DFT results

Q: What does HSE06 on r²SCAN geometries give for an In atom (neighbours O at 2.03, 2.11, 2.21, 2.24 and 2.27 Å; nearest metal Ga at 2.91 Å; 4.86 Å from the defect) at an O vacancy (charge +1; the missing O was bonded to 1 In, 1 Ga and 1 Zn; nearest metals In at 2.3 Å, Zn at 2.3 Å, Ga at 2.6 Å, Zn at 3.2 Å and Zn at 3.4 Å) in low-density amorphous InGaZnO4 (5.53 g/cm³) (remark: not checked against measurements; a learned potential made the glass; it may ionize in a larger cell; this method's Ga and In couplings were 30 to 70% too small in two measured radicals; the isotropic part lacks core polarization)?
A: The ¹¹⁵In Fermi contact hyperfine coupling is 91.0 MHz, the principal value of A(¹¹⁵In) with the smallest magnitude is 88.0 MHz, the middle eigenvalue of the In-115 hyperfine matrix (ordered by magnitude) is 89.0 MHz and the A_max(¹¹⁵In) (hyperfine principal value of largest magnitude) is 95.0 MHz.

Task: estimate the r²SCAN with semicore states result for an O atom (bonded to 4 In at 2.13 to 2.40 Å) in amorphous oxide of In and Ga in the atomic ratio 3:1 (non-defective cell, melt-quench realization 3) (remark: such values missed their lab check; a learned potential made the glass).
Answer: electric quadrupole coupling constant C_Q of the O-17 nucleus -1.91 MHz

Q: What does rev-vdW-DF2 give for CH2NH2* → CH2* + NH2* over the Si-terminated (011) facet of IrSi (b < a < c) (remark: this method missed its lab check)?
A: The reaction barrier measured from the adsorbed reactant is 0.70 eV.

Task: estimate the r²SCAN+rVV10 result for Hf(OtBu)4 adsorbed on W(110), with half a layer of O in threefold hollows (2×1) (coverage 0.59 per nm², reacted: split into HfC12H27O3 (on O) and C4H9O (on W), 1 Hf-O bond opened) (remark: not checked against measurements; other products may be lower).
Answer: adsorption energy of the reacted state relative to the gas-phase molecule (negative if exothermic) -1.99 eV

Q: What does rev-vdW-DF2 give for a complex of Mo-site vanadium and a neighboring hydrogen adatom in freestanding single-layer 2H-MoSe2?
A: The q at EF = E_VBM + Eg/2 is 0.00 e.

Task: estimate the r²SCAN+rVV10 result for an unsupported w-AlN(0001) film (P6_3mc, 7 cation layers) (2×2 cell, adsorbates: OH⁻ (positive face) and H⁺ (negative face), coverage 3 per 33 Å² on each face) (remark: not checked against measurements; sensitive to the arrangement of H).
Answer: vacuum level step across the film (positive-polarization side minus negative-polarization side) 1.87 eV

Q: What does r²SCAN+rVV10 give for a freestanding anatase-phase (I41/amd) TiO2 nanosheet with (001) faces and 6 cation layers (2×2 slab, 3 NH replacing as many O per surface per 57 Å² cell) (remark: not checked against measurements)?
A: The CN_eff (cation layer 1 from the surface, two-face average) is 4.6, the CN_eff (cation layer 2 from the surface, two-face average) is 5.9 and the CN_eff (cation layer 3 from the surface, two-face average) is 6.0.

Task: estimate the ωB97M-V//ωB97X-D3(BJ) result for gaseous Te(SH)2 (name: bis(sulfanyl)tellurium) (remark: not checked against measurements).
Answer: IP_vert 8.79 eV, adiabatic ionization potential 8.32 eV, AEA 1.38 eV and vertical detachment energy of the anion 2.69 eV

Q: What does GGA-PBEsol give for a single Ru adatom at the triangular-microfacet B-type step edge of Ru(0001), Co-substituted at every third edge site (remark: functionals disagree on its spin; the added element's arrangement is assumed)?
A: The step attachment energy at the ascending step edge, relative to the terrace (negative if bound to the step) is -0.620 eV.

Task: estimate the r²SCAN ΔSCF on r²SCAN+rVV10 geometries result for a Cl atom (bonded to Al and 2 Ru of the surface; one of 2 alike) of reacted GaCl3 (split into ClGa (on Ru) and 2 × Cl (on Al and Ru)) on bare RuAl(110) (coverage 1.00 per nm²) (remark: its lab check passed, but had no case like this; other products may be lower).
Answer: Cl 2p3/2 binding energy (referenced to the Fermi level, calibrated to one measured line) 198.87 eV

Task: estimate the DD-r²SCAN result for Na on Hf's site in monoclinic HfO2 [P21/c] (net spin 0 μB at charge -1 and 1 μB at charge -2) (remark: one charge is never the lowest (negative U); the carrier changes its orbital on the way; one vibration describes it poorly; from an extrapolated curve; such barriers missed their lab check, and real ones can be far lower).
Answer: classical thermal barrier for electron capture from the 1D configuration-coordinate model, starting charge state -1 0.02 eV and Marcus barrier for conduction-band electron capture by the -1 charge state 0.04 eV

Q: What does B3LYP-D4/C-PCM with no outer waters give for aqueous HSO4⁻ (singlet, protonated at sulfuryl O; ligand, in any protonation state: sulfate)?
A: The harmonic wavenumber of the highest-frequency mode is 3717 cm^-1.

Q: What does rev-vdW-DF2 give for the sublimation Zn2(C8H18NO)2(Et)2(s) → Zn2(C8H18NO)2(Et)2(g) (C8H18NO has SMILES CC(CN(C)C)C(C)(C)[O-]) (2 formula units per primitive cell of the P21/c molecular crystal) (remark: this method missed its lab check on differences between like compounds; this functional's sublimation energies depend on the pseudopotentials)?
A: The electronic energy change on sublimation (no vibrational terms) is 139.6 kJ mol⁻¹, the molar enthalpy of sublimation at T = 298 K is 136.3 kJ mol⁻¹, the energy cost of breaking up the lattice into free molecules without geometry relaxation is 145.6 kJ mol⁻¹ and the negative of the intramolecular strain energy in the crystal is -6.0 kJ mol⁻¹.

Task: estimate the HISS result for V_O defect in the interface region of a-HfO2 on a-Al2O3 (1.0 Å deep in the a-Al2O3 layer measured from interface 2, bonded to 2 Al and 1 Hf) (remark: one site in one model; shallow levels aren't counted; a lower structure may be missing).
Answer: equilibrium trap charge state with EF at Ev of a-HfO2 2 e and stable charge state with the Fermi level at the conduction band minimum of a-HfO2 0.00 e

Q: What does CCSD(T)//ωB97X-D3(BJ) give for the gas-phase dissociative ionization e⁻ + Hdmae → dmae⁺ (rearranged) + H + 2 e⁻ (parent molecule: 2-dimethylaminoethanol, dmae: 2-dimethylaminoethoxyl radical)?
A: The 0 K thermochemical threshold energy is 9.25 eV.

Task: estimate the RPBE result for Ga2O3 [C2/m] (β-gallia-type structure, axes b < c < a, β = 104°, in tension along [010], other stresses relaxed) (remark: past the first instability in r2SCAN).
Answer: σ_true at 10% tensile strain 15.8 GPa, σ_true at 12.5% tensile strain 17.7 GPa, σ_true at 15% tensile strain 18.3 GPa, σ_true at 17.5% tensile strain 18.3 GPa and σ_true at 20% tensile strain 16.5 GPa